First-principles data

InTlFr₂F₆ (Fm3̄m) was studied in hybrid DFT (HSE06), where its computed Eg^dir equals 5.93 eV, its computed band gap including spin-orbit coupling equals 5.28 eV and its computed lowest direct bandgap including spin-orbit interaction equals 5.79 eV.

Within hybrid DFT (HSE06), SnP2O6 (P21/c) is found to have a computed Eg^dir of 5.68 eV, a computed band gap including spin-orbit coupling of 5.51 eV and a computed lowest direct bandgap including spin-orbit interaction of 5.65 eV.

Within DFT (r2SCAN), InAgHf (Pmmn) is found to have a reflectance (λ = 450 nm) of 47 %, a reflectance (λ = 550 nm) of 51 %, a reflectance (λ = 633 nm) of 48 % and a reflectance (λ = 650 nm) of 48 %.

Nb2PtSe2S4 (C2/m) was studied in r²SCAN+rVV10 (remark: metallic, and in good metals electrons carry most of the heat), where its ratio of bulk to shear moduli (K/G) equals 1.88, its longitudinal sound velocity vL equals 3.66 km s⁻¹, its sound velocity vT (shear mode) equals 2.04 km s⁻¹, its average elastic wave velocity vm equals 2.28 km s⁻¹, its Debye temperature equals 248 K and its minimal lattice thermal conductivity (k_min) equals 0.58 W m-1 K-1.

Ga₂La₅Sb (I4/mcm) was studied in DFT (r2SCAN), where its maximum ρλ over the transport axes equals 44.8 ×10⁻¹⁶ Ω m² and its current spin polarization equals 11 %.

Within DFT (r2SCAN), Ga₂ZnPt₂NiZr₃ (Amm2) is found to have a magnitude of CQ(Zn) of 4.53 MHz, a highest nuclear quadrupole resonance frequency of zinc of 1.21 MHz, an electric field gradient (EFG) Vzz at gallium nuclei of -2.76 ×10²¹ V/m², an EFG asymmetry parameter η at the Ga site of 0.55, a magnitude of CQ(Ga) of 11.4 MHz and a highest nuclear quadrupole resonance frequency of gallium of 5.98 MHz.

CrCeBaN₄ (P2₁/m) was studied in hybrid DFT (HSE06), where its computed Eg^dir equals 2.37 eV and its computed band gap including spin-orbit coupling equals 2.26 eV.

Sr5CaO6 (C2/m) was studied in hybrid DFT (HSE06), where its computed bandgap equals 4.84 eV.

Cu2ScS3 (C2/m) was studied in DFT (r2SCAN), where its Bader volume averaged over Cu sites equals 12.9 Å³, its Bader volume averaged over Sc sites equals 10.1 Å³ and its Bader volume averaged over S sites equals 25.1 Å³.

EuTl₂P₂S₇ (P1̄) was studied in hybrid DFT (HSE06), where its computed bandgap equals 0.38 eV.

CuPd₂Y₄ (R3̄m) was studied in DFT (r2SCAN), where its mean atomic volume equals 23.9 Å^3/atom.

Within r²SCAN+U, Pu₂BrCl₄ (R3̄m) is found to have a N_6d(EF) of Pu in states/(eV·Pu atom) of 0.026, a N_5f(EF) of Pu in states/(eV·Pu atom) of 3.97, a N_4p(EF) of Br in states/(eV·Br atom) of 0.042 and a N_3p(EF) of Cl in states/(eV·Cl atom) of 0.030.